formula, case, functional, remark, result
O vacancy near the interface of SiO2 on Si3N4, "5.1 Å deep in a-SiO2 from interface 1, bonded to 2 Si, for EF at the valence band edge of a-Si3N4 and O2 molecules as the reservoir", HISS, one site in one model; not checked against measurements, formation energy (charge 0) 5.95 eV
V_O in amorphous In-Zn-O (In:Zn = 2:1 at. ratio), "averaged over sites, EF = CBM, ½O2 reference", r²SCAN, "a learned potential made the glass; not checked against measurements; some of its traps are shallow in r2SCAN, and may ionise in a larger cell", formation energy (charge 0) 3.31 eV
AlClI on the mixed aluminum/nickel-terminated NiAl (110) surface, -, RPBE//rev-vdW-DF2, "the same calculation in rev-vdW-DF2 missed its lab check; some starts fell apart, so it may be short-lived", "formation energy (against Al(s), HCl(g), HI(g) and H2(g)) -2.72 eV"
CHCN on the mixed nitrogen/titanium-terminated TiN (100) surface, -, RPBE//rev-vdW-DF2, the same calculation in rev-vdW-DF2 missed its lab check, "formation energy (against CH4(g), NH3(g) and H2(g)) 4.30 eV"
Hf(HN(CH3)2)(N(CH3)2)3(NH) adsorbed on Hf/N-terminated HfN(100), -, rev-vdW-DF2, this method missed its lab check; the program warned about an electronic state, "formation energy (against Hf(s), CH4(g), NH3(g) and H2(g)) 0.89 eV"
F_i in amorphous In2O3, "site where it relaxes to a fluoride ion in the -1 charge state, d(F–In) = 2.20, 2.23, 2.25 Å, EF = EC, μ_F = ½E(F2)", HSE06, a learned potential made the glass; not checked against measurements; one site in one model, formation energy (charge -1) -2.97 eV
interstitial O2 molecule in amorphous In-Ga-Zn oxide (In:Ga:Zn = 5:1:3), "at a site beside a void where it rests at charge 0 as a triplet O2 molecule, with O bonded to Zn at 2.47 Å, In at 2.64 Å, and O bonded to Zn at 2.40 Å, Fermi level at the conduction band minimum, against O2 gas", r²SCAN, "a learned potential made the glass; not checked against measurements, and a related check on crystals missed; without dispersion; one site in one model", formation energy (charge 0) 1.26 eV
F_O defect in a-Ga-Zn-O (Ga/Zn = 1/5), "former O site (4 × Zn, originally 1.93, 1.95, 1.95, 2.02 Å), EF at CB edge, vs. 1/2 F2 and 1/2 O2", HISS, "a learned potential made the glass; not checked against measurements; one site in one model; the ion has left its site, so it's more like an interstitial near a neutral vacancy", formation energy (charge -1) 0.09 eV
CHC/W(110) adsorption system, -, RPBE//rev-vdW-DF2, the same calculation in rev-vdW-DF2 missed its lab check, formation energy (against CH4(g) and H2(g)) 1.34 eV
Al(CH3)Cp adsorbed on Al-terminated θ-CuAl2(001), -, optB88-vdW//rev-vdW-DF2, the same calculation in rev-vdW-DF2 missed its lab check; a bond is so stretched that an adsorbate may be little more than its pieces, "formation energy (against Al(s), CH4(g) and H2(g)) 5.36 eV"
Mo(CH3C(CH2)(CH3)N)((CH3)3CN)(N(CH3)2)2 adsorbed on Mo/N-terminated β-Mo2N(001), -, optB88-vdW//rev-vdW-DF2, the same calculation in rev-vdW-DF2 missed its lab check, "formation energy (against Mo(s), CH4(g), NH3(g) and H2(g)) 4.82 eV"
interstitial oxygen in amorphous indium gallium zinc oxide (In:Ga:Zn = 2:3:1), "at a site where it rests at charge 0 as a peroxide ion, with O bonded to Ga at 1.95 Å, In at 2.11 Å, and O bonded to Ga at 2.09 Å, In at 2.17 Å, In at 2.27 Å, Fermi level at the conduction band minimum, against ½O2", r²SCAN, "a learned potential made the glass; not checked against measurements, and a related check on crystals missed; a single hole may be bound too weakly; one site in one model; a lower form of another sort isn't counted", formation energy (charge -1) 0.06 eV